formula  case  method  remark  result
gaseous AlH3(py)  name: trihydrido(pyridine)aluminium  ωB97M-V//ωB97X-D3(BJ)  -  carbon 2p content of the orbital containing the added electron in the relaxed negative ion 72 %; nitrogen 2p content of the orbital containing the added electron in the relaxed negative ion 24 %; √⟨r²⟩ of the excess-electron orbital at the anion's equilibrium structure 2.0 Å
gaseous CF3CH=CHF  name: (E)-1,3,3,3-tetrafluoropropene  ωB97M-V//ωB97X-D3(BJ)  the ion is at best metastable  carbon 2p content of the orbital containing the added electron in the relaxed negative ion 78 %; fluorine 2p content of the orbital containing the added electron in the relaxed negative ion 10 %; carbon 2s content of the orbital containing the added electron in the relaxed negative ion 5 %; fraction of the relaxed anion's excess-electron orbital outside the occupied free-atom shells 5 %; √⟨r²⟩ of the excess-electron orbital at the anion's equilibrium structure 1.8 Å
gaseous GaMe3(CO)  name: carbonyltrimethylgallium  ωB97M-V//ωB97X-D3(BJ)  -  carbon 2p content of the orbital containing the added electron in the relaxed negative ion 63 %; oxygen 2p content of the orbital containing the added electron in the relaxed negative ion 25 %; fraction of the relaxed anion's excess-electron orbital outside the occupied free-atom shells 7 %; √⟨r²⟩ of the excess-electron orbital at the anion's equilibrium structure 1.8 Å
gaseous B(allyl)Cl2  name: (allyl)dichloroborane  ωB97M-V//ωB97X-D3(BJ)  -  carbon 2p content of the orbital containing the added electron in the relaxed negative ion 79 %; hydrogen 1s content of the orbital containing the added electron in the relaxed negative ion 8 %; boron 2s content of the orbital containing the added electron in the relaxed negative ion 4 %; chlorine 3p content of the orbital containing the added electron in the relaxed negative ion 4 %; √⟨r²⟩ of the excess-electron orbital at the anion's equilibrium structure 1.7 Å
gaseous GaBr3(py)  name: tribromo(pyridine)gallium  ωB97M-V//ωB97X-D3(BJ)  -  carbon 2p content of the orbital containing the added electron in the relaxed negative ion 74 %; nitrogen 2p content of the orbital containing the added electron in the relaxed negative ion 23 %; √⟨r²⟩ of the excess-electron orbital at the anion's equilibrium structure 2.0 Å
gaseous Cr(CO)2  name: dicarbonylchromium  ωB97M-V//ωB97X-D3(BJ)  a ground state's spin is unsure; spin-contaminated  carbon 2p content of the orbital containing the added electron in the relaxed negative ion 56 %; oxygen 2p content of the orbital containing the added electron in the relaxed negative ion 24 %; chromium 3d content of the orbital containing the added electron in the relaxed negative ion 14 %; fraction of the relaxed anion's excess-electron orbital outside the occupied free-atom shells 7 %; √⟨r²⟩ of the excess-electron orbital at the anion's equilibrium structure 1.8 Å
gaseous 2-C4F6  name: hexafluoro-2-butyne  ωB97M-V//ωB97X-D3(BJ)  -  carbon 2p content of the orbital containing the added electron in the relaxed negative ion 70 %; carbon 2s content of the orbital containing the added electron in the relaxed negative ion 14 %; fluorine 2p content of the orbital containing the added electron in the relaxed negative ion 5 %; fraction of the relaxed anion's excess-electron orbital outside the occupied free-atom shells 10 %; √⟨r²⟩ of the excess-electron orbital at the anion's equilibrium structure 1.7 Å
gaseous Al(acac)3  name: tris(acetylacetonato)aluminium  ωB97M-V//ωB97X-D3(BJ)  -  carbon 2p content of the orbital containing the added electron in the relaxed negative ion 64 %; oxygen 2p content of the orbital containing the added electron in the relaxed negative ion 22 %; hydrogen 1s content of the orbital containing the added electron in the relaxed negative ion 9 %; fraction of the relaxed anion's excess-electron orbital outside the occupied free-atom shells 5 %; √⟨r²⟩ of the excess-electron orbital at the anion's equilibrium structure 2.1 Å
gaseous Ir(C5Me5)(C2H4)2  name: bis(ethylene)(pentamethylcyclopentadienyl)iridium  ωB97M-V//ωB97X-D3(BJ)  more diffuse functions might bind the anion more; the ion is at best metastable  carbon 2p content of the orbital containing the added electron in the relaxed negative ion 59 %; iridium 5d content of the orbital containing the added electron in the relaxed negative ion 23 %; hydrogen 1s content of the orbital containing the added electron in the relaxed negative ion 6 %; fraction of the relaxed anion's excess-electron orbital outside the occupied free-atom shells 8 %; √⟨r²⟩ of the excess-electron orbital at the anion's equilibrium structure 2.5 Å
gaseous CHBrI  name: bromoiodomethyl radical  ωB97M-V//ωB97X-D3(BJ)  -  carbon 2p content of the orbital containing the added electron in the relaxed negative ion 48 %; iodine 5p content of the orbital containing the added electron in the relaxed negative ion 18 %; carbon 2s content of the orbital containing the added electron in the relaxed negative ion 17 %; bromine 4p content of the orbital containing the added electron in the relaxed negative ion 14 %; √⟨r²⟩ of the excess-electron orbital at the anion's equilibrium structure 1.9 Å
gaseous Ir(hfac)(cod)  name: (1,5-cyclooctadiene)(hexafluoroacetylacetonato)iridium  ωB97M-V//ωB97X-D3(BJ)  -  carbon 2p content of the orbital containing the added electron in the relaxed negative ion 60 %; oxygen 2p content of the orbital containing the added electron in the relaxed negative ion 29 %; fluorine 2p content of the orbital containing the added electron in the relaxed negative ion 4 %; fraction of the relaxed anion's excess-electron orbital outside the occupied free-atom shells 4 %; √⟨r²⟩ of the excess-electron orbital at the anion's equilibrium structure 2.1 Å
gaseous Mo(CO)4(NMe3)  name: tetracarbonyl(trimethylamine)molybdenum  ωB97M-V//ωB97X-D3(BJ)  -  carbon 2p content of the orbital containing the added electron in the relaxed negative ion 41 %; molybdenum 4d content of the orbital containing the added electron in the relaxed negative ion 24 %; oxygen 2p content of the orbital containing the added electron in the relaxed negative ion 16 %; molybdenum 5s content of the orbital containing the added electron in the relaxed negative ion 5 %; carbon 2s content of the orbital containing the added electron in the relaxed negative ion 5 %; fraction of the relaxed anion's excess-electron orbital outside the occupied free-atom shells 9 %
gaseous ZrF4(CO)  name: carbonyltetrafluorozirconium  ωB97M-V//ωB97X-D3(BJ)  -  carbon 2p content of the orbital containing the added electron in the relaxed negative ion 46 %; oxygen 2p content of the orbital containing the added electron in the relaxed negative ion 22 %; zirconium 4d content of the orbital containing the added electron in the relaxed negative ion 22 %; fluorine 2p content of the orbital containing the added electron in the relaxed negative ion 5 %; fraction of the relaxed anion's excess-electron orbital outside the occupied free-atom shells 6 %; √⟨r²⟩ of the excess-electron orbital at the anion's equilibrium structure 1.7 Å
gaseous SiF3(O2CH)  name: trifluoro(formato)silane  ωB97M-V//ωB97X-D3(BJ)  -  carbon 2p content of the orbital containing the added electron in the relaxed negative ion 53 %; oxygen 2p content of the orbital containing the added electron in the relaxed negative ion 29 %; carbon 2s content of the orbital containing the added electron in the relaxed negative ion 6 %; √⟨r²⟩ of the excess-electron orbital at the anion's equilibrium structure 1.4 Å
gaseous Htfac  name: trifluoroacetylacetone (enol)  ωB97M-V//ωB97X-D3(BJ)  -  carbon 2p content of the orbital containing the added electron in the relaxed negative ion 64 %; oxygen 2p content of the orbital containing the added electron in the relaxed negative ion 24 %; √⟨r²⟩ of the excess-electron orbital at the anion's equilibrium structure 2.0 Å
gaseous Zn(acac)2  name: bis(acetylacetonato)zinc  ωB97M-V//ωB97X-D3(BJ)  -  carbon 2p content of the orbital containing the added electron in the relaxed negative ion 62 %; oxygen 2p content of the orbital containing the added electron in the relaxed negative ion 23 %; hydrogen 1s content of the orbital containing the added electron in the relaxed negative ion 9 %; fraction of the relaxed anion's excess-electron orbital outside the occupied free-atom shells 6 %; √⟨r²⟩ of the excess-electron orbital at the anion's equilibrium structure 2.1 Å
gaseous W(C2H4)(CO)4  name: tetracarbonyl(ethylene)tungsten  ωB97M-V//ωB97X-D3(BJ)  -  carbon 2p content of the orbital containing the added electron in the relaxed negative ion 50 %; tungsten 5d content of the orbital containing the added electron in the relaxed negative ion 23 %; oxygen 2p content of the orbital containing the added electron in the relaxed negative ion 16 %; fraction of the relaxed anion's excess-electron orbital outside the occupied free-atom shells 5 %; √⟨r²⟩ of the excess-electron orbital at the anion's equilibrium structure 2.2 Å
gaseous HNCO  name: isocyanic acid  ωB97M-V//ωB97X-D3(BJ)  the ion is at best metastable  carbon 2p content of the orbital containing the added electron in the relaxed negative ion 28 %; oxygen 2p content of the orbital containing the added electron in the relaxed negative ion 21 %; nitrogen 2p content of the orbital containing the added electron in the relaxed negative ion 16 %; carbon 2s content of the orbital containing the added electron in the relaxed negative ion 15 %; fraction of the relaxed anion's excess-electron orbital outside the occupied free-atom shells 20 %; √⟨r²⟩ of the excess-electron orbital at the anion's equilibrium structure 1.8 Å
gaseous Ga(allyl)2  name: bis(allyl)gallium  ωB97M-V//ωB97X-D3(BJ)  -  carbon 2p content of the orbital containing the added electron in the relaxed negative ion 38 %; gallium 4p content of the orbital containing the added electron in the relaxed negative ion 30 %; gallium 4s content of the orbital containing the added electron in the relaxed negative ion 24 %; √⟨r²⟩ of the excess-electron orbital at the anion's equilibrium structure 2.4 Å
gaseous CCl  name: chloromethylidyne radical  ωB97M-V//ωB97X-D3(BJ)  -  carbon 2p content of the orbital containing the added electron in the relaxed negative ion 85 %; chlorine 3p content of the orbital containing the added electron in the relaxed negative ion 13 %; √⟨r²⟩ of the excess-electron orbital at the anion's equilibrium structure 1.5 Å
gaseous AlF3(CO)  name: carbonyltrifluoroaluminium  ωB97M-V//ωB97X-D3(BJ)  -  carbon 2p content of the orbital containing the added electron in the relaxed negative ion 59 %; oxygen 2p content of the orbital containing the added electron in the relaxed negative ion 28 %; fraction of the relaxed anion's excess-electron orbital outside the occupied free-atom shells 5 %; √⟨r²⟩ of the excess-electron orbital at the anion's equilibrium structure 1.5 Å
gaseous Ir(MeCp)(cod)  name: (1,5-cyclooctadiene)(methylcyclopentadienyl)iridium  ωB97M-V//ωB97X-D3(BJ)  the ion is at best metastable  carbon 2p content of the orbital containing the added electron in the relaxed negative ion 42 %; iridium 5d content of the orbital containing the added electron in the relaxed negative ion 38 %; iridium 6s content of the orbital containing the added electron in the relaxed negative ion 6 %; fraction of the relaxed anion's excess-electron orbital outside the occupied free-atom shells 6 %; √⟨r²⟩ of the excess-electron orbital at the anion's equilibrium structure 2.2 Å
gaseous Ru(CO)3(N2)  name: tricarbonyl(dinitrogen)ruthenium  ωB97M-V//ωB97X-D3(BJ)  -  carbon 2p content of the orbital containing the added electron in the relaxed negative ion 30 %; ruthenium 4d content of the orbital containing the added electron in the relaxed negative ion 21 %; nitrogen 2p content of the orbital containing the added electron in the relaxed negative ion 18 %; oxygen 2p content of the orbital containing the added electron in the relaxed negative ion 12 %; carbon 2s content of the orbital containing the added electron in the relaxed negative ion 8 %; fraction of the relaxed anion's excess-electron orbital outside the occupied free-atom shells 10 %
gaseous RhCp(CO)(CNMe)  name: carbonyl(cyclopentadienyl)(methyl isocyanide)rhodium  ωB97M-V//ωB97X-D3(BJ)  -  carbon 2p content of the orbital containing the added electron in the relaxed negative ion 53 %; rhodium 4d content of the orbital containing the added electron in the relaxed negative ion 25 %; carbon 2s content of the orbital containing the added electron in the relaxed negative ion 8 %; nitrogen 2p content of the orbital containing the added electron in the relaxed negative ion 7 %; √⟨r²⟩ of the excess-electron orbital at the anion's equilibrium structure 2.2 Å
gaseous YCl3(CO)  name: carbonyltrichloroyttrium  ωB97M-V//ωB97X-D3(BJ)  -  carbon 2p content of the orbital containing the added electron in the relaxed negative ion 48 %; oxygen 2p content of the orbital containing the added electron in the relaxed negative ion 22 %; yttrium 4d content of the orbital containing the added electron in the relaxed negative ion 16 %; fraction of the relaxed anion's excess-electron orbital outside the occupied free-atom shells 10 %; √⟨r²⟩ of the excess-electron orbital at the anion's equilibrium structure 1.8 Å
gaseous C2F  name: fluoroethynyl radical  ωB97M-V//ωB97X-D3(BJ)  -  carbon 2p content of the orbital containing the added electron in the relaxed negative ion 88 %; fluorine 2p content of the orbital containing the added electron in the relaxed negative ion 8 %; √⟨r²⟩ of the excess-electron orbital at the anion's equilibrium structure 1.3 Å
gaseous Pt(acac)2  name: bis(acetylacetonato)platinum  ωB97M-V//ωB97X-D3(BJ)  -  carbon 2p content of the orbital containing the added electron in the relaxed negative ion 60 %; oxygen 2p content of the orbital containing the added electron in the relaxed negative ion 24 %; hydrogen 1s content of the orbital containing the added electron in the relaxed negative ion 9 %; fraction of the relaxed anion's excess-electron orbital outside the occupied free-atom shells 5 %; √⟨r²⟩ of the excess-electron orbital at the anion's equilibrium structure 2.1 Å
gaseous Ru(C6H6)(cod)  name: (benzene)(1,5-cyclooctadiene)ruthenium  ωB97M-V//ωB97X-D3(BJ)  the ion is at best metastable  carbon 2p content of the orbital containing the added electron in the relaxed negative ion 82 %; ruthenium 4d content of the orbital containing the added electron in the relaxed negative ion 7 %; fraction of the relaxed anion's excess-electron orbital outside the occupied free-atom shells 6 %; √⟨r²⟩ of the excess-electron orbital at the anion's equilibrium structure 2.3 Å
gaseous Rh(C5Me5)(CO)2  name: dicarbonyl(pentamethylcyclopentadienyl)rhodium  ωB97M-V//ωB97X-D3(BJ)  -  carbon 2p content of the orbital containing the added electron in the relaxed negative ion 41 %; rhodium 4d content of the orbital containing the added electron in the relaxed negative ion 30 %; carbon 2s content of the orbital containing the added electron in the relaxed negative ion 11 %; oxygen 2p content of the orbital containing the added electron in the relaxed negative ion 9 %; fraction of the relaxed anion's excess-electron orbital outside the occupied free-atom shells 7 %; √⟨r²⟩ of the excess-electron orbital at the anion's equilibrium structure 2.2 Å
gaseous B(vinyl)2  name: divinylboron  ωB97M-V//ωB97X-D3(BJ)  -  carbon 2p content of the orbital containing the added electron in the relaxed negative ion 60 %; boron 2p content of the orbital containing the added electron in the relaxed negative ion 33 %; fraction of the relaxed anion's excess-electron orbital outside the occupied free-atom shells 4 %; √⟨r²⟩ of the excess-electron orbital at the anion's equilibrium structure 2.0 Å
gaseous AlMe2(Me-amd)  name: (N,N'-dimethylacetamidinato)dimethylaluminium  ωB97M-V//ωB97X-D3(BJ)  the ion is at best metastable  carbon 2p content of the orbital containing the added electron in the relaxed negative ion 41 %; nitrogen 2p content of the orbital containing the added electron in the relaxed negative ion 25 %; hydrogen 1s content of the orbital containing the added electron in the relaxed negative ion 12 %; carbon 2s content of the orbital containing the added electron in the relaxed negative ion 6 %; aluminum 3p content of the orbital containing the added electron in the relaxed negative ion 5 %; fraction of the relaxed anion's excess-electron orbital outside the occupied free-atom shells 11 %
gaseous Pd(allyl)H  name: (allyl)hydridopalladium  ωB97M-V//ωB97X-D3(BJ)  -  carbon 2p content of the orbital containing the added electron in the relaxed negative ion 40 %; palladium 4d content of the orbital containing the added electron in the relaxed negative ion 31 %; palladium 5s content of the orbital containing the added electron in the relaxed negative ion 12 %; hydrogen 1s content of the orbital containing the added electron in the relaxed negative ion 7 %; fraction of the relaxed anion's excess-electron orbital outside the occupied free-atom shells 8 %; √⟨r²⟩ of the excess-electron orbital at the anion's equilibrium structure 2.1 Å